First-principles data

AgCu2 (Cmcm), +1.5% shear strain between [100] and [010] by hybrid DFT (HSE06) -> calculated E_g 0.0 eV
tetragonal MgSc₂Ru (P4/mmm) by hybrid DFT (HSE06) -> calculated E_g 0.0 eV
CH3Cl3Sn (Pnma), at 1 GPa by HSE06+D3 -> calculated E_g 5.2 eV
tetragonal TiZrBi (P4/nmm) by optB86b-vdW+U+SOC -> calculated E_g 0.0 eV
cubic Ir₅NiSe₈ (F4̄3m), on the lattice of Co5NiSe8 by DFT-PBEsol -> calculated E_g 0.0 eV
tetragonal Zn₄O₃S (I4̄2m), +0.8% uniaxial strain along [110] by B3LYP -> calculated E_g 2.6 eV
rhombohedral Ni₂AuSn₄ (R3̄m), +3.6% biaxial strain in the (11-20) plane by DFT (LDA) -> calculated E_g 0.0 eV
trigonal SnTaMoS₆ (P3m1), at 1.5 GPa by M06-SX -> calculated E_g 0.0 eV
tetragonal CoIn₆ (P4/mmm), +2% uniaxial strain along [100] by hybrid DFT (HSE06) -> calculated E_g 0.0 eV
rhombohedral SrHgS₂O₈ (R3̄) by PBEsol+D3(BJ) -> calculated E_g 3.2 eV
HfTi2PdNi3P4 (Pm), +2% biaxial strain in the (001) plane, other dimensions held by DFT-PBEsol -> calculated E_g 0.0 eV
Pb4Zn3Se7 (R3m) by rMS-RPBEl -> calculated E_g 0.0 eV
AsTe2 (C2/m) by rev-vdW-DF2 (remark: doubtful: the gap is so narrow that the bands may be crossed or inverted) -> calculated E_g 0.1 eV
hexagonal Hf₅Ga₃ (P6₃/mcm) by DFT-PBEsol -> calculated E_g 0.0 eV
C6H8N10O10 (P-1), at 3 GPa by rVV10 -> calculated E_g 2.0 eV
orthorhombic AgZn₂GaS₄ (Aem2) by PBEsol+D3(BJ) -> calculated E_g 0.6 eV
tetragonal UFe₄C₄ (I4/m) by PBEsol+SOC (remark: doubtful) -> calculated E_g 0.0 eV
orthorhombic MoTi₂C (Cmcm) by WC -> calculated E_g 0.0 eV
tetragonal potassium uranate (I4/mmm), +3% biaxial strain in the (100) plane by hybrid DFT (HSE06) -> calculated E_g 3.9 eV
W3MoSe2Te6 (P3m1) by revTPSS -> calculated E_g 0.3 eV
orthorhombic CsRb₃P₂Br₁₀ (Pmm2), at 1 GPa by r2SCAN+D3(BJ) -> calculated E_g 2.4 eV
Ba2CaTaO6 (C2/m), +1% biaxial strain in the (001) plane by MS1 -> calculated E_g 0.0 eV
h-boron nitride (P6₃/mmc) by WC -> calculated E_g 3.5 eV; vs lab value: band gap = 6.0 eV (hexagonal, direct)
L10 MnGa by hybrid DFT (HSE06) (remark: not the ground state) -> calculated E_g 0.0 eV
rhombohedral cesium hexafluoroosmate(V) (R3̄m) by hybrid DFT (HSE06) -> calculated E_g 3.7 eV
MoMnCoZn (F-43m) by DFT-PBEsol -> calculated E_g 0.0 eV
trigonal Sb₂Ga₂SSe₅ (P3̄m1), +1% uniaxial strain along [11-20], other dimensions held by HSE12s -> calculated E_g 0.0 eV
orthorhombic Au₂GaPb₂ (Cmc2₁) by hybrid DFT (HSE06) -> calculated E_g 0.0 eV
O3-lithium chromium oxide, +1.6% uniaxial strain along [0001], other dimensions held by DFT-PBEsol (remark: not the ground state) -> calculated E_g 0.9 eV
triclinic C₁₄H₁₂CoN₂O₁₀ (P1̄) by hybrid DFT (HSE06) -> calculated E_g 2.7 eV
trigonal La₂STeH₂ (P3̄m1), +1% uniaxial strain along [1-100] by MVS -> calculated E_g 2.3 eV
triclinic C₁₄H₁₀Al₂Cl₄O₄ (P1̄) by DD-RSH-CAM+SOC -> calculated E_g 6.0 eV